Computed values

Q: What does PET-OMAD-S+D3(BJ) (machine-learned potential) give for InNPSb (space group P3m1, #156) (+2% (0001) biaxial strain)?
A: The cell volume per atom is 21.0 Å³ per atom.

Q: What does PBEsol give for HfO$_{6}$Pb$_{2}$Sn (space group R3m, #160)?
A: The cell volume per atom is 14.0 Å³ per atom.

Q: What does PBEsol give for C$_{3}$NTi$_{4}$ (space group Pm-3m, #221)?
A: The cell volume per atom is 9.7 Å³ per atom.

Task: estimate the r2SCAN result for AsNb$_{2}$P (space group Cc, #9) (+1.6% (001) biaxial strain).
Answer: cell volume per atom 17.0 Å³ per atom